Simulation summary

Crystal  Symmetry  Method  Result
tetragonal FePd2Al3  P4/mmm  r2SCAN  calculated density 7.18 g/cm³; decomposition energy (negative if stable) 32 meV/atom; cohesive energy E_c 4.61 eV per atom; total density of states (TDOS) at E_F 0.31 per eV per atom
orthorhombic BaSrZr2O6  Imm2  r2SCAN  calculated density 5.80 g/cm³; decomposition energy (negative if stable) 13 meV/atom; cohesive energy E_c 6.81 eV per atom
orthorhombic Sr5As2S2  Pnma  r2SCAN  calculated density 3.83 g/cm³; decomposition energy (negative if stable) 107 meV/atom; cohesive energy E_c 4.03 eV per atom
orthorhombic Mg3SbP  Pba2  r2SCAN+rVV10  calculated density 2.99 g/cm³; decomposition energy (negative if stable) 25 meV/atom; cohesive energy E_c 2.98 eV per atom
orthorhombic FeIrSi  Pnma  r2SCAN  calculated density 11.20 g/cm³; decomposition energy (negative if stable) 72 meV/atom; cohesive energy E_c 5.92 eV per atom; total density of states (TDOS) at E_F 0.15 per eV per atom
GaSiSb  Pm  r2SCAN+rVV10  calculated density 4.74 g/cm³; decomposition energy (negative if stable) 42 meV/atom; cohesive energy E_c 3.64 eV per atom; total density of states (TDOS) at E_F 0.02 per eV per atom
monoclinic Hg2Se  C2/c  r2SCAN+rVV10  calculated density 9.77 g/cm³; decomposition energy (negative if stable) 45 meV/atom; cohesive energy E_c 1.50 eV per atom; total density of states (TDOS) at E_F 0.07 per eV per atom
tetragonal Cu2ZrO5  I4/mcm  r2SCAN  calculated density 5.98 g/cm³; decomposition energy (negative if stable) 327 meV/atom; cohesive energy E_c 4.93 eV per atom; total density of states (TDOS) at E_F 0.31 per eV per atom